{"formula": "α-cristobalite SiO2(101) surface with 4.9 single silanol groups per nm²", "case": "band of the Si-O stretch of O bonded to Hf and Si (mixed with the Hf-O stretch of O bonded to Hf and Si; one mode per cell) at the reacting site before the step O-HfCl3* + H2O → O-HfCl2(OH)* + HCl (earlier: HfCl4 binds at O-H and loses Cl as HCl), cell area 1.6 nm²", "xc": "PBEsol", "remark": "not checked against measurements; rough, from few k-points", "sum of the two in-plane components of the infrared intensity per cell [km/mol]": 270}